Simulation summary

compound & symmetry & case & method & result \\
\hline
Mo3ReS7Te & Pm & neutral S vacancy (site 2 of 7), 24-atom cell & vdW-DF-C09 & density of states within about 0.4 eV of the Fermi level 0.394 states/eV per atom; net spin moment of the cell 0.002 μB; largest spin moment on one atom 0.001 μB \\
Cd4ZnSeTe4 & I-4m2 & - & Stillinger-Weber (force field) & elastic constant C44 24.20 GPa; Poisson's ratio (Hill average) 0.300; longitudinal speed of sound in a polycrystal 3.595 km/s; transverse speed of sound in a polycrystal 1.922 km/s; elastic Debye temperature 202.4 K \\
BaIn2PtRh & P4/nmm & neutral vacant Pt site, cell size N_atoms = 30 & r²SCAN+SOC & density of states within about 0.4 eV of the Fermi level 0.488 states/eV per atom \\
GeMgO6Y2 & R-3 & - & HSE & lattice constant a 5.419 Å; lattice constant c 12.90 Å; density 5.629 g/cm³; mean distance to the nearest neighbour 1.966 Å; shortest distance between two atoms 1.882 Å \\
BiNaRbTl (11-20) & R3m & 10.6 Å thick layer & r²SCAN & electron affinity 2.23 eV \\
La4Ni3Sb8 & P-4m2 & neutral vacant La site (13-fold site), cell size N_atoms = 30 & r²SCAN & density of states within about 0.4 eV of the Fermi level 0.563 states/eV per atom \\
Hf2InV & P4/mmm & vanadium-site Sn, on 1 of 8 sublattice sites & GGA-PBEsol & density of states within about 0.4 eV of the Fermi level 0.968 states/eV per atom; spin polarisation near the Fermi level -2.11 %; net spin moment of the cell 0.522 μB; largest spin moment on one atom 0.410 μB \\
Mg5Y3 & Cmmm & Zn substituting for Mg (site 3 of 3), 1 in 20 & GGA-PBEsol & substitution energy -0.38 eV \\
Cd3Te7Zn4 & R3m & Cd-site Cu (site 2 of 3), on 1 of 9 sublattice sites & HSE & calculated gap between filled and empty levels 0.000 eV \\
Hf2STe3 & C2/m & neutral vacant Hf site (8-fold site), cell size N_atoms = 36 & r²SCAN+D3(BJ) & largest shift of a host atom 0.330 Å \\
AlGa6Sb7 & Cm & - & SG4 & calculated gap between filled and empty levels 0.185 eV \\
Ga2GeSe & I-42d & - & GW (G0W0 from r²SCAN) & calculated band gap 1.38 eV \\